Simulation summary

crystal	space group	system	method	remark	result
Ti4W4C5	R3m	Hf substituting for Ti (3-fold site), 1 in 8	SCAN+rVV10	doubtful: it includes the strain energy of another functional's geometry	ΔE_sub 0.21 eV
Ba3LaRuZnO8	Amm2	-	hybrid DFT (HSE06)	-	formation energy -2.39 eV/atom
Sc8Hf2Zr	P-1	Nb at the Sc position (Nb_Sc) (next to 2 Hf, 9 Sc and 1 Zr), 1 in 24	DFT (r2SCAN)	-	a 4.534 Å; length of lattice vector b 7.214 Å; unit cell dimension c 8.594 Å; ⟨d⟩ from the doped site to its 12 NNs 3.179 Å; relative change in volume per atom -1.199 %
(10-10)-oriented SiSn surface	P-3m1	14.7 Å film, hydrogen-capped	DFT (LDA)	-	E_vac − E_CBM 3.88 eV